Crystal & Case & Functional & Remark & Result \\
\hline
pseudomorphic Rh overlayer on Ir(100) & - & DFT-PBEsol & the same calculation in r2SCAN+rVV10 missed its lab check on wetting & energy cost per film atom of growing monolayer 1 from strain-free bulk metal (negative when wetting is favoured) -0.29 eV; incremental formation energy per atom of layer 2 vs. unstrained bulk metal 0.07 eV; incremental formation energy per atom of layer 3 vs. unstrained bulk metal 0.01 eV; surface energy change Δγ at 1 ML, with the film metal referenced to its bulk -0.63 J/m2; monolayer binding energy per adatom, relative to atoms in vacuum, for the first ML (> 0 if bound) 6.96 eV; energy of the substrate-capped first monolayer relative to the uncapped overlayer, per film atom 0.30 eV \\
Ir(111)-(2×2)-O (θ = 1/4, fcc sites) & O atom (bonded to H and C, and to Ir of the surface) of intact adsorbed CF3COOH, coverage 0.98 × 10¹⁴ cm⁻² & r2SCAN+rVV10 & at best metastable, as a reacted form is lower; a bond of the surface opens & interatomic distance between bonded O and H atoms 0.97 angstrom; interatomic distance between bonded O and C atoms 1.63 angstrom; adsorbate–substrate bond distance d(O–Ir) 2.12 angstrom; height relative to the topmost heavy atom of the surface before adsorption 0.9 angstrom \\